CaAu2 (P6/mmm, hexagonal)
functional: r2SCAN
absorption cross section per unit volume of a small sphere in water from 400 to 700 nm: 25 μm²/μm³
absorption cross section per unit volume of a small sphere in water from 700 to 1350 nm: 13 μm²/μm³

Ti4Fe3Ni (Pmmm, orthorhombic)
functional: r2SCAN
absorption cross section per unit volume of a small sphere in water from 400 to 700 nm: 11 μm²/μm³
absorption cross section per unit volume of a small sphere in water from 700 to 1350 nm: 5.0 μm²/μm³

YZnIn6 (P4/mmm, tetragonal)
functional: r2SCAN
absorption cross section per unit volume of a small sphere in water from 400 to 700 nm: 8.1 μm²/μm³
absorption cross section per unit volume of a small sphere in water from 700 to 1350 nm: 2.1 μm²/μm³

Ba2IrAgN (P4/mmm, tetragonal)
functional: r2SCAN+rVV10
absorption cross section per unit volume of a small sphere in water from 400 to 700 nm: 20 μm²/μm³
absorption cross section per unit volume of a small sphere in water from 700 to 1350 nm: 6.6 μm²/μm³